DFT results

## tetragonal BaCuFTe (P4/nmm), (102) slab
r²SCAN results
surface energy per unit area: 0.37 J m⁻²

## alpha-Bi2O3 (P21/c)
a fit to the RPA's screening (on r²SCAN's bands) results
range-separation parameter μ: 1.29 Å⁻¹

## BaRhO3 (Pnma), double counting: following, bands: r2scan, kelvin: 600
r²SCAN+DMFT at 600 K, paramagnetic results
DMFT bandgap Eg in the PM phase: 0.0 eV
m*/m_band (DMFT): 1.20
γ per formula unit (DMFT): 10.5 mJ/(mol K²)
largest dynamically screened local magnetic moment along a single axis in the paramagnetic phase (DMFT): 0.23 Bohr magnetons
max. local √⟨m_z²⟩ (DMFT): 1.35 Bohr magnetons

## monoclinic As₂CdSn₂ (C2)
r²SCAN+rVV10 results
formation energy per atom: -0.13 eV atom⁻¹

## CoGa2VTe6 (P21/m)
r²SCAN+rVV10 results
density: 6.01 g cm⁻³
energy above the convex hull of competing phases: 76 meV/atom
atomization energy per atom: 3.41 eV atom⁻¹
density of states at the Fermi level: 0.21 per eV per atom

## rhombohedral KScTe₂ (R-3m), (10-14) slab
r²SCAN+rVV10 results
IP: 4.61 eV

## CaCoGe (P4/nmm)
r²SCAN results
modulus of rigidity: 45 GPa
Young's modulus E: 110 GPa

## tetragonal F₇Ni₂Y (I4₁22)
r²SCAN+U results
maximum local moment m_max: 1.73 Bohr magnetons
magnetization: 0.00 T
energy gain of the FM state over the most stable alternative spin configuration: -2 meV per magnetic atom

## cubic GeO₄V₂ (Fd-3m), start: HSE06
DFT (HSE06) results
HSE06 generalized Kohn–Sham gap underlying the G₀W₀ calculation: 2.00 eV

## cubic ClF₆ (Im-3m)
r²SCAN results
net magnetic moment μ: 0.00 Bohr magnetons per atom

## orthorhombic BCTi₂ (Pmma)
r²SCAN results
density: 4.63 g cm⁻³
energy above the convex hull of competing phases: 47 meV/atom
atomization energy per atom: 6.72 eV atom⁻¹
density of states at the Fermi level: 0.34 per eV per atom

## monoclinic CaNb₂O₈Th (C2)
G0W0 with the Bethe-Salpeter equation (from r²SCAN) results
remark: estimated for the indirect exciton, with the direct one at 5.01 eV
computed optical band gap (G0W0-BSE): 4.85 eV